{"formula": "a-InGaZnO4 model prepared by cooling at 270 K/ps", "case": "Ga atom (with a share of the trapped electrons; neighbours O at 1.85, 1.98, 2.02 and 2.20 Å; nearest metal In at 2.74 Å; 1.72 Å from the defect) at an O vacancy (charge 0; the missing O was bonded to 1 In, 2 Ga and 1 Zn; nearest metals In at 1.2 Å, Ga at 1.7 Å, Ga at 2.3 Å, Zn at 2.6 Å and In at 3.6 Å)", "xc": "r2SCAN", "remark": "not checked against measurements; a learned potential made the glass; with the core hole its sign may differ", "initial-state Ga 1s binding-energy shift (relative to its element's mean in the defect-free film) [eV]": 0.21, "initial-state Ga 1s binding-energy shift (relative to the same atom without the defect) [eV]": 0.30}